{"formula": "NaFe(CO3)(SeO3)", "sg": "R3", "xc": "r2SCAN+U", "net magnetization [μ_B/atom]": 0.00}
{"formula": "W2Mo3Si3", "sg": "I4/m", "xc": "DFT-r2SCAN", "net magnetization [μ_B/atom]": 0.00}
{"formula": "silver nickel oxide", "sg": "C2/m", "xc": "DFT-r2SCAN", "remark": "the magnetic order is undecided", "net magnetization [μ_B/atom]": 0.25}
{"formula": "CaMgW2O8", "sg": "P21/c", "xc": "PBE0", "net magnetization [μ_B/atom]": 0.00}
{"formula": "KLiO", "sg": "Cmce", "xc": "DFT-HSE06", "net magnetization [μ_B/atom]": 0.00}
{"formula": "K7NaSn8O12", "sg": "R3", "xc": "DFT-HSE06", "net magnetization [μ_B/atom]": 0.00}
{"formula": "CsRbSc2O4", "sg": "P4mm", "xc": "r2SCAN+rVV10", "net magnetization [μ_B/atom]": 0.00}
{"formula": "HgBeF4", "sg": "I4_1/amd", "xc": "DFT-r2SCAN", "net magnetization [μ_B/atom]": 0.00}
{"formula": "YSc8GaS10", "sg": "P-1", "xc": "DFT-r2SCAN", "net magnetization [μ_B/atom]": 0.00}
{"formula": "magnesium manganese orthosilicate olivine", "xc": "r2SCAN+U", "net magnetization [μ_B/atom]": 0.00}
{"formula": "PtS2", "sg": "R-3m", "xc": "HSE06+D3", "net magnetization [μ_B/atom]": 0.00}
{"formula": "HgW2Se2S2", "sg": "Pm", "xc": "DFT-r2SCAN", "net magnetization [μ_B/atom]": 0.00}
{"formula": "La2PdGa", "sg": "Pmmn", "xc": "DFT-r2SCAN", "net magnetization [μ_B/atom]": 0.00}
{"formula": "Zr4TlC2Bi3", "sg": "R-3m", "xc": "DFT-r2SCAN", "net magnetization [μ_B/atom]": 0.00}
{"formula": "rubidium triborate", "sg": "P2_12_12_1", "xc": "DFT-r2SCAN", "net magnetization [μ_B/atom]": 0.00}
{"formula": "BiCuPtS3", "sg": "P2_12_12_1", "xc": "DFT-HSE06", "net magnetization [μ_B/atom]": 0.00}
{"formula": "Ag4Mg3TeO8", "sg": "R-3m", "xc": "r2SCANh", "net magnetization [μ_B/atom]": 0.00}
{"formula": "Ag18TcOI4F16", "sg": "P2/m", "xc": "DFT-r2SCAN", "remark": "the magnetic order is undecided", "net magnetization [μ_B/atom]": 0.07}
{"formula": "Ti2Nb2N3", "sg": "Pmma", "xc": "DFT-r2SCAN", "net magnetization [μ_B/atom]": 0.00}
{"formula": "NaSrCu2ScTiS6", "sg": "P2_1", "xc": "r2SCAN+rVV10", "net magnetization [μ_B/atom]": 0.00}
{"formula": "ZnGa26N27", "sg": "F-43m", "xc": "DFT-r2SCAN", "net magnetization [μ_B/atom]": 0.00}
{"formula": "LiBiNi30O32", "sg": "P4/mmm", "xc": "r2SCAN+U", "net magnetization [μ_B/atom]": 0.00}
{"formula": "nickel dinitrate", "sg": "Pa-3", "xc": "r2SCAN+U", "remark": "the magnetic order is undecided", "net magnetization [μ_B/atom]": 0.22}
{"formula": "TlPr7V4O16(AsO4)4", "sg": "I-42m", "xc": "DFT-r2SCAN", "remark": "4f moments left out", "net magnetization [μ_B/atom]": 0.00}
{"formula": "Cs2Rb2PdTe2Cl2", "sg": "Cmmm", "xc": "rev-vdW-DF2", "net magnetization [μ_B/atom]": 0.00}
{"formula": "LiMg3Ti7SiO16", "sg": "P1", "xc": "DFT-HSE06", "net magnetization [μ_B/atom]": 0.00}
{"formula": "Ta2MoBAs", "sg": "Cmcm", "xc": "r2SCAN+rVV10", "net magnetization [μ_B/atom]": 0.00}
{"formula": "Ca2VO4Cl", "sg": "Pbcm", "xc": "DFT-r2SCAN", "net magnetization [μ_B/atom]": 0.00}
{"formula": "zirconium titanate", "sg": "P2", "xc": "DFT-r2SCAN", "net magnetization [μ_B/atom]": 0.00}
{"formula": "Zn8Al7SbAs8S8", "sg": "R3m", "xc": "DFT-r2SCAN", "net magnetization [μ_B/atom]": 0.00}
{"formula": "Ba3LaY8O16", "sg": "Pmn21", "xc": "DFT-r2SCAN", "net magnetization [μ_B/atom]": 0.00}
{"formula": "Bi6Ti4O17", "sg": "P1", "xc": "DFT-r2SCAN", "net magnetization [μ_B/atom]": 0.00}